Simulation summary

compound  case  functional  remark  result
(110)-oriented GaAs whose outermost Ga atoms each carry one OH and whose outermost As atoms each carry one H  C atom (in C2H5Zn; bonded to 2 H, C and Zn) of the adsorbed product of the step O-H* + ZnEt2 → O-ZnEt* + C2H6, adsorbed at an areal density of 0.74/nm²  HSE06 ΔSCF on r²SCAN+rVV10 geometries  not checked against measurements; the surface is metastable, as it has a lower form; the product may have lower forms  C 1s core-level shift vs. C bonded to 2 H, C and Zn in gas-phase ZnEt2 -1.21 eV
gaseous diethylamine (HNEt2)  C atom (bonded to 2 H, N and C; one of 2 alike), isolated molecule  CCSD(T) with a fixed core hole on r²SCAN+rVV10 geometries  -  C 1s chemical shift referenced to the carbon atom bonded to 4 H in the free CH4 molecule 0.40 eV
4H-silicon carbide  calcium dopant on a silicon site, 4H polytype, charge -2, on the Si site with 4 C at 1.88 to 1.89 Å, atom: C with 3 Si at 1.79 to 1.80 Å and 1 Ca at 2.24 Å, 2.2 Å from the defect  HSE06 ΔSCF on r²SCAN geometries  such values missed their lab check  C 1s core-level shift relative to the same site in the perfect crystal -2.29 eV; ΔE_B(C 1s) relative to the perfect-crystal C site average -2.32 eV
(0001) face of beta-Si3N4 bearing 6.0 NH2 and 6.0 NH species per square nanometre  C atom (in a molecule with no bond to the surface; bonded to 3 H and C; one of 3 alike) of intact adsorbed dicobalt hexacarbonyl tert-butylacetylene, adsorbed at an areal density of 0.67/nm²  HSE06 ΔSCF on r²SCAN+rVV10 geometries  not checked against measurements  core-level C 1s binding-energy shift (relative to C bonded to 3 H and C in gaseous CCTBA) -0.91 eV
bare Pnma-NiSi(010) (shortest cell edge along b)  C atom (in C3H10NSi; bonded to 3 H and Si; one of 3 alike) of reacted SiMe3(NHSiMe3) (split into C3H9Si (on Si) and C3H10NSi (on Si)), adsorbed at an areal density of 0.44/nm²  r²SCAN ΔSCF on r²SCAN+rVV10 geometries  not checked against measurements; the thin slab distorts; the surface is metastable, as it has a lower form; other products may be lower; a charge-transfer final state, so the main line may lie higher  core-level C 1s binding-energy shift (relative to C bonded to 3 H and Si in gaseous SiMe3(NHSiMe3), after adding the adsorbate-free surface's work function) -0.56 eV; final-state (screening) part of the C 1s shift (relative to C bonded to 3 H and Si in gaseous SiMe3(NHSiMe3), after adding the adsorbate-free surface's work function) -1.29 eV
(2×2)-O/Ru(0001) (0.25 ML, hcp hollow)  C atom (bonded to O and 2 C; one of 2 alike) of intact adsorbed acetylacetone (enol), adsorbed at an areal density of 0.99/nm²  PBEsol ΔSCF on r²SCAN+rVV10 geometries  not checked against measurements  core-level C 1s binding-energy shift (relative to C bonded to O and 2 C in gaseous Hacac, C-O 1.25 Å, C-C 1.43 to 1.50 Å, after adding the adsorbate-free surface's work function) -1.69 eV
α-cristobalite SiO2(101) with 4.9 single silanols per nm²  C atom (in C12H16HfN; bonded to H, 2 C and Hf; one of 8 alike) of the adsorbed product of the step O-Hf(MeCp)2(OMe)* + NH3 → O-Hf(MeCp)2(NH2)* + MeOH (earlier: Hf(MeCp)2Me(OMe) binds at O-H and loses Me as CH4), coverage 0.61 per nm²  r²SCAN ΔSCF on r²SCAN+rVV10 geometries  not checked against measurements; the product may have lower forms  core-level C 1s binding-energy shift (relative to C bonded to H, 2 C and Hf in gaseous Hf(MeCp)2Me(OMe), a mean over 4 such atoms) 0.37 eV; initial-state part of the C 1s shift (relative to C bonded to H, 2 C and Hf in gaseous Hf(MeCp)2Me(OMe), a mean over 4 such atoms) 0.89 eV; final-state (screening) part of the C 1s shift (relative to C bonded to H, 2 C and Hf in gaseous Hf(MeCp)2Me(OMe), a mean over 4 such atoms) -0.52 eV
adsorbate-free Cu(100)  C atom (bonded to H, 2 C and Ru, and to Cu of the surface) of intact adsorbed Ru(EtCp)2, adsorbed at an areal density of 0.99/nm²  RPBE ΔSCF on r²SCAN+rVV10 geometries  not checked against measurements; partly dissociated, with a bond stretched by over 18%  ΔE_B(C 1s) after adding the work function Φ of the adsorbate-free surface, relative to C bound to H, 2 C and Ru in gaseous (EtCp)2Ru (1.43, 1.43 and 2.18 Å from its non-H neighbors) -1.03 eV
hydroxylated hexagonal La2O3(0001), with 10.0 OH per nm²  C atom (in C9H24N3Zr; bonded to 3 H and C; one of 3 alike) of the adsorbed product of the step O-H* + Zr(NEtMe)4 → O-Zr(NEtMe)3* + HNEtMe, coverage 0.83 per nm²  HSE06 ΔSCF on r²SCAN+rVV10 geometries  not checked against measurements; one of several forms of this termination; the surface is metastable, as it has a lower form; the product may have lower forms; a little less sure, as it converged slowly  C 1s binding energy shift vs. C bonded to 3 H and C in gas-phase TEMAZ -1.23 eV
OH-terminated m-HfO2(-111) (terminal OH: 2.3 nm⁻², bridging OH: 2.3 nm⁻²)  C atom (in C6H14O3V; bonded to 3 H and C; one of 4 alike) of the adsorbed product of the step O-H* + VO(OiPr)3 → O-VO(OiPr)2* + iPrOH, adsorbed at an areal density of 0.76/nm²  HSE06 ΔSCF on r²SCAN+rVV10 geometries  not checked against measurements; the product may have lower forms  core-level C 1s binding-energy shift (relative to C bonded to 3 H and C in gaseous VO(OiPr)3) -0.68 eV
amorphous Al2O3 with 7.2 OH per nm²  C atom (in a molecule with no bond to the surface; bonded to 2 H and 2 C; one of 2 alike) of intact adsorbed tricarbonyl(1,3-cyclohexadiene)ruthenium, coverage 0.90 per nm²  PBEsol ΔSCF on r²SCAN+rVV10 geometries  not checked against measurements; one small patch, and a learned potential made the glass; the surface is metastable, as it has a lower form  core-level C 1s binding-energy shift (relative to C bonded to 2 H and 2 C in gaseous Ru(chd)(CO)3) -0.71 eV
hydroxylated anatase TiO2 (001) facet with 4.7 singly coordinated OH groups per nm²  C atom (in C7H18NSi, which has no bond to the surface; bonded to 2 H and 2 C; one of 2 alike) of reacted trimethyl(pyrrolidino)silane (turned into C7H18NSi (with H from the slab, with no bond to the surface)), adsorbed at an areal density of 0.78/nm²  r²SCAN ΔSCF on r²SCAN+rVV10 geometries  not checked against measurements; the real surface's full reconstruction is left out; other products may be lower  core-level C 1s binding-energy shift (relative to C bonded to 2 H and 2 C in gaseous SiMe3(NC4H8)) 0.53 eV; initial-state part of the C 1s shift (relative to C bonded to 2 H and 2 C in gaseous SiMe3(NC4H8)) 1.54 eV; final-state (screening) part of the C 1s shift (relative to C bonded to 2 H and 2 C in gaseous SiMe3(NC4H8)) -1.01 eV
bare cubic TaN(100), distorted  C atom (bonded to 3 H and N; C-N 1.45 Å) of intact adsorbed Sn(NMe2)4, coverage 0.65 per nm²  r²SCAN ΔSCF on r²SCAN+rVV10 geometries  not checked against measurements; the thin slab distorts; the surface is metastable, as it has a lower form; the slab is probably too thin, so it may be 0.4 eV off; at best metastable, as a reacted form is lower; the hole is probably overscreened in this small cell; a charge-transfer final state, so the main line may lie higher  Fermi-referenced carbon 1s binding energy plus the adsorbate-free surface's work function, minus the 1s binding energy of carbon bonded to 3 H and N in gaseous Sn(NMe2)4 -0.95 eV; final-state (screening) part of the C 1s shift (relative to C bonded to 3 H and N in gaseous Sn(NMe2)4, after adding the adsorbate-free surface's work function) -1.17 eV
bare Al(111)  C atom (bonded to 2 H and C, and to Al of the surface; one of 2 alike) of intact adsorbed C2H4, coverage 0.91 per nm²  RPBE ΔSCF on r²SCAN+rVV10 geometries  not checked against measurements  C 1s CLS (reference: C bonded to 2 H and C in C2H4 gas, adsorbate-free surface WF added) -3.74 eV
Ir(111), with a quarter layer of O in fcc hollows (2×2)  C atom (bonded to H and 2 C, and to Ir of the surface; one of 3 alike) of intact adsorbed CpH, coverage 0.98 per nm²  RPBE ΔSCF on r²SCAN+rVV10 geometries  not checked against measurements; a bond of the surface opens  core-level C 1s binding-energy shift (relative to C bonded to H and 2 C in gaseous CpH, a mean over 3 such atoms, after adding the adsorbate-free surface's work function) -0.86 eV
hydroxylated bixbyite In2O3(111) surface with 3.4 bridging OH groups per nm²  C atom (in C5HF6O2; bonded to O and 2 C; one of 2 alike) of reacted hexafluoroacetylacetone (enol) (split into C5HF6O2 (on In) and H (on O)), adsorbed at an areal density of 0.56/nm²  r²SCAN ΔSCF on r²SCAN+rVV10 geometries  not checked against measurements; other products may be lower; less sure, as electrons probably drifted into a level that the hole pulls down  core-level C 1s binding-energy shift (relative to C bonded to O and 2 C in gaseous Hhfac, a mean over 2 such atoms) -2.61 eV; final-state (screening) part of the C 1s shift (relative to C bonded to O and 2 C in gaseous Hhfac, a mean over 2 such atoms) -1.76 eV